InF (I4/mmm); v2-sregTM; computed bandgap: 0.9 eV
zinc-blende SrO (F-43m); HSE06; computed bandgap: 3.9 eV; vs lab value: SrO (Fm-3m): band gap = 5.8 eV
indium vanadate (Pnc2), same cell size and shape as InNbO4; HSE06; computed bandgap: 3.4 eV
delafossite CuAlO2 (R-3m); HSE06; computed bandgap: 3.5 eV
WNi (P4/mmm), on the lattice of WIr; r2SCAN; computed bandgap: 0.0 eV
Ru5CoWTa (Immm); HISS; computed bandgap: 0.0 eV
Ti4GaGe (P4/mmm), on the lattice of V4GaGe; HSE06; computed bandgap: 0.0 eV
Cs6B2S5O (Pm); PBEsol; computed bandgap: 1.9 eV
HfVW2 (F-43m), on the lattice of NbVW2; HSE06; computed bandgap: 0.0 eV
Mg4Ta2O9 (P63/m); HSE06; computed bandgap: 6.0 eV
AuMgRbTe2 (Cmme); GW (G₀W₀@PBE); computed bandgap: 2.9 eV
AlCuF6 (R-3); HISS; computed bandgap: 4.8 eV